First-principles data

At the r2SCAN level, the (1 0 0) surface plane of TiGeO₄ in Cmmm shows an E_surf of 0.81 J/m2.